With r²SCAN, we obtain for the (50-51) twin in WC-type TaN (remark: not checked against measurements; a lower structure may exist) a W$_{sep}$ referenced to bulk-cut surfaces after relaxation of 4.44 J/m2.
Calculations on the reaction CH3CH2OH* → CH2CH2OH* + H* on Mo(110) precovered with 1.7 PhEt per nm² (1.75 nm² cell, PhEt: ethylbenzene) with RPBE//rev-vdW-DF2 (remark: the search may have missed a lower arrangement of the layer; any barrier to entering the layer is left out) yield an energy of the activated complex relative to the reactant in the gas phase of 1.18 eV.
Calculations on the band of the O-H stretch of weakly hydrogen-bonded OH bonded to Si (one mode per cell) at the reacting site before the step O-HfCl3* + iPrOH → O-HfCl2(OiPr)* + HCl (earlier: HfCl4 binds at O-H and loses Cl as HCl) on α-cristobalite SiO2(101) with 4.9 single silanols per nm² (1.6 nm² cell) with rev-vdW-DF2 (remark: such values missed their lab check in r2SCAN+rVV10) yield a vibrational frequency in the harmonic approximation of 3642 cm⁻¹.
Calculations on the aqueous reaction of H$_{3}$PO$_{4}$ with SiF$_{3}$–NHSiH$_{3}$ (a molecular model of silicon nitride) to cleave the Si–N linkage (without additional explicit water molecules, etchant 1 mol L⁻¹, associative route) with ωB97M-V/SMD//B3LYP-D4 (remark: this method missed its lab check; the change with temperature is unreliable; ωB97M-V's Si-N barriers are far below those from measured etch rates) yield an activation free energy at 80 °C (largest rise from the reactants or any earlier minimum) of 40.1 kJ mol⁻¹, a log10(k$_{Eyring}$/s⁻¹) per bond at 80 °C with 1 mol/L etchant of 6.9, an activation free energy at 160 °C (largest rise from the reactants or any earlier minimum) of 54.6 kJ mol⁻¹ and a log10(k$_{Eyring}$/s⁻¹) per bond at 160 °C with 1 mol/L etchant of 6.4.
Calculations on Rh on Mg's site in MgO in Fm-3m (net spin 1 μB at charge 0 and 2 μB at charge -1) with DD-r2SCAN (remark: such values missed their lab check) yield a relaxation energy in charge state 0, from the equilibrium geometry of charge state -1 of 1.61 eV, a S (q = 0, from the q = -1 geometry) of 23, an effective vibrational energy ħΩ of the charge 0 state along the 0/-1 configuration coordinate of 65 meV, a relaxation energy in charge state -1, from the equilibrium geometry of charge state 0 of 1.75 eV, a S (q = -1, from the q = 0 geometry) of 25 and an effective vibrational energy ħΩ of the charge -1 state along the 0/-1 configuration coordinate of 65 meV.
Calculations on TiSi$_{2}$ deposited by thermal ALD (TiF$_{4}$ pulse, then SiHCl$_{3}$ pulse, then H$_{2}$ pulse) on Si/Ti-terminated C54-TiSi$_{2}$(131) (axes a < b < c) (doses: 10 Pa for 2 s then 100 Pa for 10 s then 100 Pa for 10 s, with 5 s purges) with a mean-field microkinetic model on optB88-vdW//rev-vdW-DF2 (worse than guessing on published processes) (remark: this model missed its lab check; some by-products' volatility is assumed; etching; that may be false, as this functional puts deposition too far uphill; the amount may depend on the film's assumed reach; the outcome rests on a by-product's vapour pressure, which is very unsure; etching may be this functional's error) yield a net Si GPC at 400 °C of -10 atoms/nm² and a net Ti GPC at 400 °C of -5.0 atoms/nm².
Calculations on GaAs (F-43m) at a substitutional Hg doping level of 6.9×10²⁰ cm⁻³ (Ga-site dopant fraction x = 3.12%) (without spin-orbit coupling, periodic arrangement of neutral dopant atoms, undoped bulk r2SCAN cell dimensions) with r²SCAN (remark: the same calculation in HSE06 missed its lab check) yield an optical band gap widening of 0.289 eV, a m*$_{opt}$ (holes) of 0.416 m_e and a plasma energy E$_{p}$ without background dielectric screening of 1.51 eV.
With HSE06, we obtain for the complex formed by a Pt substitutional and O at an interstitial site in Si (silicon) (most stable geometry for each charge state) a defect relaxation volume in charge state -1 at E$_{F}$ = E$_{VBM}$ of 10.2 Å3, a relaxation volume in charge state -1 with the Fermi level at the conduction band minimum of 13.0 Å3, a lower bound over defect orientations of the formation energy change per unit tensile biaxial strain in the (001) plane, charge -1, Fermi level at VBM of -127 meV/%, a maximum dE_f/dε over defect orientations for biaxial tensile strain in the (001) plane, q = -1, E$_{F}$ at the VBM of 18 meV/%, a strain sensitivity of the defect formation energy under [110] uniaxial tensile stress, signed minimum over orientations (q = -1, Fermi level at VBM) of -139 meV/% and a max ∂E$_{form}$/∂ε for [110] uniaxial stress, tension positive, maximum taken over orientations, charge state q = -1, ε$_{F}$ = VBM of 22 meV/%.
With r²SCAN, we obtain for I at an interstitial site in Ni$_{2}$Al$_{3}$ in P-3m1, #164 (energetically most favorable site, I dislodges Al and takes its place, 6 Ni and 6 Al around I, host Al moved off regular sites) (remark: rough, from a coarse k-mesh) a trace of the relaxation volume tensor of 19.1 Å3.
Calculations on the complex formed by a Be atom occupying an Al lattice site and a Hf atom occupying an Al lattice site in AlN (aluminum nitride) (charge state +1, C1 symmetry) with PBEsol at r2SCAN's lattice yield an average Be–N bond length over 3 bonds to the defect Be of 1.711 Å.
With r2SCAN with semicore states, we obtain for a Ga atom (bonded to 6 O at 1.94 to 2.08 Å) in non-crystalline In-Ga oxide of metal composition In:Ga = 1:2 (non-defective cell, melt-quench realization 3) (remark: such values missed their lab check; a learned potential made the glass) a ⁷¹Ga quadrupolar coupling constant C_Q of 10.0 MHz.
Calculations on the gas-phase dissociative ionization e⁻ + BBr3(NHMe2) → BBr2(NHMe2) + Br⁺ + 2 e⁻ with B2GP-PLYP-D3(BJ)//ωB97X-D3(BJ) (remark: not checked against measurements) yield a thermochemical threshold E$_{th}$(0 K) of 15.77 eV.
With r2SCAN+rVV10, we obtain for a free-standing Hf$_{0.5}$Zr$_{0.5}$O$_{2}$ slab (parent phase: polar orthorhombic Pca21, orientation: (001), cation layers: 6) (c-axis polarization, Hf and Zr occupying alternate planes, 1×2 lateral cell, adsorbed F⁻ on the positive face and F on O sites on the negative face, each at a coverage of 1 per 53 Å²) (remark: not checked against measurements) a relative change in interlayer spacing from the bulk value for cation layers 3 and 4 (layer 1 at the positive face of the polarisation) of 0.5 %, a relative change in interlayer spacing from the bulk value for cation layers 4 and 5 (layer 1 at the positive face of the polarisation) of 1.9 % and a relative change in interlayer spacing from the bulk value for cation layers 5 and 6 (layer 1 at the positive face of the polarisation) of 0.2 %.
Calculations on a W atom (bonded to 5 Se at 2.49 to 2.53 Å and 2 W at 3.09 to 3.11 Å; 2.5 Å from the defect's centre; 3.1 Å into the monolayer WSe2 from the other interface) at a Se vacancy (charge 0; 1.6 Å into the monolayer WSe2 from the interface) in a stack of a-HfO$_{2}$/ML-WSe$_{2}$ with HSE06 ΔSCF on HSE06+D3(BJ) geometries (remark: atoms' shifts narrowly missed their lab check; one small model of the interface) yield a W 4f XPS shift relative to the mean line of pristine monolayer WSe$_{2}$ of 0.10 eV.
With r2SCAN+rVV10 + transition-state theory with a kT/h prefactor, we obtain for a Si dangling bond (backed by one Ge, one O and one Si) near the interface of HfO2/SiO2 on Si0.5Ge0.5(001) strained to Si (0.7 Å into the Si0.5Ge0.5 from interface 1, the upper (001) face of Si0.5Ge0.5 against SiO2, total charge 0, reaction: among the atoms of Si• + H2S, a step that breaks Ge-Si, Hf-S and S-H and forms Si-H and Si-S) (remark: one path at one site in one model; a more direct path may be much lower; not checked against measurements) an order of magnitude, log10(k/s⁻¹), of the forward rate with zero-point vibrational energy correction at 125 °C of -9.7, an order of magnitude, log10(k/s⁻¹), of the forward rate with zero-point vibrational energy correction at 400 °C of -0.2, a log10 k$_{r}$ (s⁻¹, ZPE-corrected, T = 125 °C) of -9.2 and a log10 k$_{r}$ (s⁻¹, ZPE-corrected, T = 400 °C) of 0.1.
With r²SCAN, we obtain for a Cr atom occupying a La lattice site in hexagonal lanthanum oxide in P-3m1, #164 (N↑ − N↓ equivalent to 5 μB at q = -2 and 4 μB at q = -3) (remark: one charge is never the lowest (negative U); the spin is unsure; it has rearranged away from the named sites; such energies were too low in their lab check) a vertical electron photoionization energy of the defect in charge state -3 of 1.14 eV.